Q: What does HSE06+D3 give for a free-standing 2D crystal of Ag2 Cd1 P2 S6 in C2/c, no. 15 (1L) (remark: doubtful)?
A: The orientationally averaged effective hole mass (harmonic average) is 0.533 mₑ.

Q: What does GGA-PBEsol give for Cu1 Ir2 O6 in P42/mnm, no. 136?
A: The lowest zone-centre optic mode frequency (negative when imaginary) is 88.78 cm-1.

Q: What does HISS give for the (101) surface of SrRh2As2 in I4/mmm (19.1 Å film)?
A: The DOS near E_F (about ±0.2 eV) is 0.284 states/eV per atom.

Q: What does optB88-vdW give for a sheet of Hf4TiSSe9 in Cm (1 layer)?
A: The computed direct gap E_g,dir is 0.276 eV.

Q: What does r²SCAN give for the (110) surface of Li4UO5 in I4/m (4.7 Å film)?
A: The computed direct gap E_g,dir is 2.410 eV.

Experimentally, CdSnO3 (R-3) has a = 5.454, c = 14.968 Å (ilmenite).
Q: What does HSE give for ilmenite CdSnO3 in R-3?
A: The lattice parameter a is 5.463 angstrom and the lattice constant c is 15.07 angstrom.

Q: What does r²SCAN give for the (110) surface of TaIrSi in Pnma (9.7 Å film)?
A: The mean NN distance is 2.437 angstrom, the slab thickness between the outermost nuclei is 8.861 angstrom and the shortest nearest-neighbor distance is 2.272 angstrom.

Q: What does HSE06+D3(BJ) give for ordered W0.6Mo0.4SSe in Cm, no. 8 (remark: doubtful: the k-points may have missed a band edge, or a crossing of bands)?
A: The computed direct gap E_g,dir is 2.099 eV.

Task: estimate the r2SCAN+SOC result for As substituting for O in Ba2YbReO6 in Fm-3m (1 in 24) (remark: doubtful: the run may have ended in a false, metastable or unconverged electronic or spin state).
Answer: DOS near E_F (about ±0.4 eV) 1.101 states/eV per atom

Task: estimate the GGA-PBEsol result for Au1 Br4 I1 K2 in C2/m, no. 12 (remark: doubtful).
Answer: average electron effective mass 0.10 mₑ

Task: estimate the optB88-vdW result for As_{S}^0 (6-fold site) in As2 Bi4 S3 in P-3m1, no. 164 (36-atom supercell, elemental reference states).
Answer: E_f 1.6 eV

Task: estimate the GGA-PBEsol result for P substituting for N in FeRhCo2N in P2/m (1 in 6).
Answer: substitutional energy 0.7 eV

Q: What does GGA-PBEsol give for Au1 Br6 Cs2 Cu1 in I4/mmm, no. 139?
A: The single-crystal elastic constant C13 is 5.73 GPa, the single-crystal elastic constant C33 is 29.91 GPa, the single-crystal elastic constant C44 is 6.18 GPa, the ν_H is 0.275, the aggregate compressional wave velocity V_P is 2.253 km s⁻¹ and the v_t (polycrystal) is 1.256 km s⁻¹.

Q: What does MS-B86bl give for Cs2 H2 S1 Se1 in P-1, no. 2?
A: The volume per atom is 37 Å³ per atom.

Task: estimate the r2SCAN+SOC result for Sr5Mg4Zn in P4/mmm.
Answer: DOS near E_F (about ±0.4 eV) 0.817 states/eV per atom

Q: What does GGA-PBEsol give for Li substituting for Ag in NbPd9Ag2 in P4/mmm (1 in 4)?
A: The substitutional energy is -0.8 eV.